Computed values

Ta3Nb4Fe (P4/mmm), spins alternating (110) planes by mBEEF (remark: doubtful: it includes the strain energy of another functional's geometry) => energy difference E − E(FM start) 121.3 meV per Fe atom
iron(III) antimonate (I4₁md), no spin by DFT-LDA (remark: doubtful: it includes the strain energy of another functional's geometry) => energy difference E − E(FM start) 100.9 meV per Fe atom
intermetallic ZrTa₂Fe₃ (P4/mmm), no spin by LDA (VWN) (remark: doubtful: it includes the strain energy of another functional's geometry) => energy difference E − E(FM start) 2.57 meV per Fe atom
BaFeSbO6 (P312), spins alternating (10-11) planes by OFR2 (remark: doubtful: it includes the strain energy of another functional's geometry) => energy difference E − E(FM start) -11.05 meV per Fe atom
Zr3Fe8Zn (R3m), no spin by r2SCAN meta-GGA (remark: doubtful: it includes the strain energy of another functional's geometry) => energy difference E − E(FM start) 560.5 meV per Fe atom
Sr₃LaTa₂Fe₂O₁₂ (P1), spins alternating (001) planes by HSE06 hybrid DFT (remark: doubtful: it includes the strain energy of another functional's geometry) => energy difference E − E(FM start) 1.09 meV per Fe atom
lanthanum iron oxide La₃FeO₆ (Cmc2₁), spins alternating (001) planes by WC (remark: doubtful: it includes the strain energy of another functional's geometry) => energy difference E − E(FM start) -0.96 meV per Fe atom
D03 triiron silicide, no spin by MS1 => energy difference E − E(FM start) 315.4 meV per Fe atom
intermetallic Fe₂Pt₅Zn (I4/mmm), spins alternating (100) planes by HSE06 hybrid DFT (remark: doubtful: it includes the strain energy of another functional's geometry) => energy difference E − E(FM start) 22.76 meV per Fe atom
Fe2Pt3Al (Cmmm), spins alternating (100) planes by MS0 (remark: doubtful: it includes the strain energy of another functional's geometry) => energy difference E − E(FM start) 83.27 meV per Fe atom
intermetallic Fe₅Pb (P4/mmm), no spin by WC (remark: doubtful: it includes the strain energy of another functional's geometry) => energy difference E − E(FM start) 325.5 meV per Fe atom
FeGa2S4 (P-3m1), no spin by r²SCAN+rVV10 => energy difference E − E(FM start) 316.0 meV per Fe atom
Sc₂Fe₂CSn₂ (C2/m), spins alternating (010) planes by DFT-LDA (remark: doubtful: it includes the strain energy of another functional's geometry) => energy difference E − E(FM start) -40.64 meV per Fe atom
iron indium silicide Fe₂InSi (P4/mmm), spins alternating (110) planes by vdW-DF-cx (remark: doubtful: it includes the strain energy of another functional's geometry) => energy difference E − E(FM start) 19.87 meV per Fe atom
FeS₆F₂ (P-1), no spin by r²SCAN+rVV10 => energy difference E − E(FM start) 1687 meV per Fe atom
lanthanum iron gallium sulfide La₃FeGaS₇ (P6₃), spins alternating (0001) planes by r2SCAN meta-GGA (remark: doubtful: it includes the strain energy of another functional's geometry) => energy difference E − E(FM start) -884.3 meV per Fe atom
iron digermanide (P4/mmm), spins alternating (001) planes by AM05 (remark: doubtful: it includes the strain energy of another functional's geometry) => energy difference E − E(FM start) -0.03 meV per Fe atom
L12 FePd₃, spins alternating (001) planes by DFT-LDA (remark: doubtful: it includes the strain energy of another functional's geometry) => energy difference E − E(FM start) 37.62 meV per Fe atom
iron palladium platinum boride Fe₄PdPtB₄ (P4/m), spins alternating (001) planes by WC (remark: doubtful: it includes the strain energy of another functional's geometry) => energy difference E − E(FM start) 59.68 meV per Fe atom
iron monoboride (Pnma), no spin by LDA (VWN) (remark: doubtful: it includes the strain energy of another functional's geometry) => energy difference E − E(FM start) 55.51 meV per Fe atom
scandium iron sulfide Sc₃FeS₆ (R-3), spins alternating (0001) planes by HSE06 hybrid DFT (remark: doubtful: it includes the strain energy of another functional's geometry) => energy difference E − E(FM start) -12.03 meV per Fe atom
intermetallic FeSnPb (Ima2), spins alternating (001) planes by rMS-RPBEl (remark: doubtful: it includes the strain energy of another functional's geometry) => energy difference E − E(FM start) -9.25 meV per Fe atom
Rb2FeO4 (Cmcm), spins alternating (001) planes by MS2 (remark: doubtful: it includes the strain energy of another functional's geometry) => energy difference E − E(FM start) -1.79 meV per Fe atom
barium iron platinum oxide BaFePtO₆ (P-31c), spins alternating (0001) planes by rSCAN (remark: doubtful: it includes the strain energy of another functional's geometry) => energy difference E − E(FM start) 24.12 meV per Fe atom
intermetallic FeGaIn (Pmmm), no spin by r2SCAN meta-GGA (remark: doubtful: it includes the strain energy of another functional's geometry) => energy difference E − E(FM start) 248.2 meV per Fe atom
RaSrCaFeS₆ (F-43m), spins alternating (001) planes by r2SCAN meta-GGA (remark: doubtful: it includes the strain energy of another functional's geometry) => energy difference E − E(FM start) 6.74 meV per Fe atom
intermetallic Fe₃Pd₅ (Cmmm), spins alternating (100) planes by DFT-LDA (remark: doubtful: it includes the strain energy of another functional's geometry) => energy difference E − E(FM start) 30.01 meV per Fe atom
ordered Fe₃Al₀.₇₅Ga₀.₂₅ (Imm2), no spin by r2SCAN meta-GGA (remark: doubtful: it includes the strain energy of another functional's geometry) => energy difference E − E(FM start) 839.9 meV per Fe atom